| compound | space group | case | theory | remark | defect–dislocation interaction energy, attraction counted as positive, Fermi energy 0.09 eV above the valence band edge [eV] | defect–dislocation interaction energy, attraction counted as positive, Fermi energy 0.97 eV above the valence band edge [eV] |
|---|---|---|---|---|---|---|
| cubic Si | #227 | interstitial Pd at the 90° Shockley partial, Burgers vector 1/6⟨112⟩, line along ⟨110⟩, glide plane (111), core structure: glide set, with the double-period reconstruction, one defect per 15.4 Å of line | HSE06 on r2SCAN geometries | the same calculation in r2SCAN missed its lab check | 0.82 | 0.82 |